According to r²SCAN+rVV10, the ligand transfer F* + HCl → Cl* + HF, which hands Cl to a top Hf atom (originally bonded to 6 F) on (-111) facet of HfF4 (1.78 nm² cell) (remark: this method missed its lab check on barriers; a more strongly bound state lies off this path; the barrier may be largely the molecule's release from another site) has an overall barrier (largest rise from any state to a later one, desorption included) of 0.74 eV.

According to PBEsol on r²SCAN geometries, solute Cd atoms in Al2Pt (Fm-3m, No. 225) (rich limits set by the pure elements or spontaneous vacancies, ignoring other compounds) (remark: the same calculation in r2SCAN missed its lab check) has an equilibrium activation energy of diffusion by Al vacancies, from its most stable site (Pt-rich) of 2.00 eV and an equilibrium activation energy of diffusion by Al vacancies, from its most stable site (Al-rich) of 4.09 eV.

According to r²SCAN on HSE06 geometries, C on Si's site next to Ge on Si's site in β-Si3N4 (P63/m) (charge -1, spin 1/2, about C1 symmetry, nucleus: Si with 4 N at 1.73 to 1.77 Å, 2.99 Å from the atom with the most spin) has a net spin on the atom (in its Voronoi cell) of 0.023 electrons.

At the r2SCAN meta-GGA level, Ar bound to the Si vacancy in TiSi2 (Fddd, No. 70) (Ar next to 5 Ti and 9 Si) shows a Bader charge of Ar of -0.26 e and a Bader volume of Ar of 15.4 Å³.

At the r²SCAN+rVV10 on rev-vdW-DF2 geometries level, an ordered monolayer of the amine C10H6F17N (R-NH2 → RNH2*, R = 1H,1H,2H,2H-perfluorodecyl) on bare Pd(111) (3.05 molecules per nm², 1 per cell) (remark: this kind of calculation missed its lab check; r2SCAN+rVV10's magnetism here may be an artefact; such changes were mostly too negative) shows a change in work function on coating of -0.97 eV.

According to PBE0-D3(BJ)//ωB97X-D3(BJ), the gas-phase ion-pair formation e⁻ + Co(CO)(NO)(py) → Co(CO)(py)⁺ + NO⁻ + e⁻ (py: pyridine) (remark: not checked against measurements) has a thermochemical threshold energy at 0 K of 7.08 eV.

According to r2SCAN meta-GGA, a Zn atom (with a share of the trapped electrons; neighbours O at 1.92, 2.03 and 2.09 Å; nearest metal Zn at 2.58 Å; 1.6 Å from the defect) at an O vacancy (charge 0; the missing O was bonded to 3 In and 2 Zn; nearest metals Zn at 1.6 Å, In at 1.9 Å, In at 2.4 Å, Zn at 2.4 Å and In at 2.7 Å) in amorphous In-Zn oxide (In:Zn = 1:2) (remark: such values missed their lab check; a learned potential made the glass; includes a lasting rearrangement of the glass; the sign means little, as η is near 1) has a quadrupole coupling C_Q of ⁶⁷Zn of -13.0 MHz and a field-gradient asymmetry η of 1.

At the r²SCAN ΔSCF on HSE06 geometries level, a Si atom (bonded to 1 F at 1.64 Å and 4 O at 1.68 to 1.74 Å; bonded to the added F; 2.4 Å into the amorphous SiO2 from the interface at the Si face (0001) of 4H-SiC) at a regular C-C bond with added F (charge -1; 0.2 Å into the 4H-SiC from the interface at the Si face (0001) of 4H-SiC) in a stack of SiO2/4H-SiC (polar faces, model 4) (remark: atoms' shifts narrowly missed their lab check; one small model of the interface; the passivant doesn't stay bonded at the defect; the frozen core made Si's shifts 12% too large in test molecules) shows a core-level Si 2p binding-energy shift (relative to the same atom without the defect) of -1.03 eV.

At the r2SCAN meta-GGA level, a Zn atom (bonded to 4 O; to 5 O without the defect; 2.26 Å from the defect) at an O vacancy holding two H (charge +2; as one H on metal and a hydroxyl; the missing O was bonded to 1 Ga and 3 Zn; nearest metals Ga at 1.7 Å, Zn at 2.3 Å, Zn at 2.8 Å, Zn at 3.0 Å and Zn at 3.4 Å) in amorphous Ga-Zn oxide (Ga:Zn = 1:2) (remark: not checked against measurements; a learned potential made the glass; without the cell's charged background, about 0.2 eV higher per unit of positive charge; with the core hole its sign may differ) shows an initial-state Zn 1s binding-energy shift (relative to its element's mean in the defect-free film) of -0.04 eV and an initial-state Zn 1s binding-energy shift (relative to the same atom without the defect) of 0.48 eV.

According to HSE06-D3(BJ)//r²SCAN+rVV10 with a ωB97M-V cluster correction, the reaction OH* + NH3 → NH2* + H2O (surface group's replacement) on α-cristobalite SiO2(101) with 4.9 single silanols per nm² (1.63 nm² cell) (remark: not checked against measurements) has an adsorption energy before reaction (negative if bound) of -0.70 eV, a reaction energy (from the separated reactants to the separated products) of 0.42 eV, a reaction energy (from the separated reactants to the adsorbed products, before desorption) of -0.26 eV and a desorption energy of the gaseous product of 0.68 eV.

At the PBEsol ΔSCF on r²SCAN+rVV10 geometries level, a surface Si atom (bonded to 3 Co and 3 Si, and to C of the adsorbate; level with the adsorbate-free surface's top heavy atom) beside reacted AlMeCl2 (split into AlCl2 (on Co) and CH3 (on Si)) on uncovered (111) face of CoSi2 with a terminal silicon–cobalt–silicon trilayer (coverage 0.91 per nm²) (remark: its lab check passed, but had no case like this; other products may be lower) shows a core-level Si 2p3/2 binding energy (from the Fermi level, calibrated to one measured line) of 99.15 eV and a core-level Si 2p3/2 binding-energy shift (relative to the substrate's own line) of -0.42 eV.

According to r²SCAN with HSE06 band edges, Gd on B's site in zinc-blende BP (F-43m) has a highest stable charge of 1 e and a lowest stable charge of 0.00 e.

According to r²SCAN+rVV10, parallel bilayer PbBr2 (CdI2 prototype) in the laterally shifted AbC BcA stacking (sites lettered from the bottom, anions in capitals) (remark: not checked against measurements) has a theoretical band gap of 3.10 eV.

At the HSE06 + one-dimensional multiphonon theory level, a Tc dopant on an Al site (Tc(Al)) in wurtzite AlN (P6_3mc, No. 186) (net spin 2 μB at charge +2 and 1 μB at charge +1) (remark: such values missed their lab check badly, and real capture can be far faster) shows a direct multiphonon capture cross-section at 300 K (hole capture at charge +1) of 1.8e-24 cm², a direct multiphonon capture cross-section at 450 K (hole capture at charge +1) of 1.3e-23 cm², a direct multiphonon capture coefficient at 300 K (hole capture at charge +1) of 1.6e-17 cm³/s and an activation energy of the capture cross-section near 300 K (hole capture at charge +1) of 0.12 eV.

According to optB88-vdW//rev-vdW-DF2, *HCOOH → *COOH + *H on CO*-precovered Rh(211), 9.4 CO* nm⁻² (1.07 nm² cell) (remark: the same calculation in rev-vdW-DF2 missed its lab check on clean surfaces' barriers; the barrier may be too high, as the path starts above the reactants' lowest state; any barrier to entering the layer is left out) has an energy of the transition state relative to the gas-phase reactant of 0.28 eV.

At the TASK level, Si_Ga near the Si3N4/GaN polar-face interfaces (1.5 Å into the GaN from interface 2, the N face, (000-1), of GaN against Si3N4, at a site bonded to 4 N) (remark: one site in one model; shallow levels aren't counted) shows a stable charge across the gap of GaN of 1 e.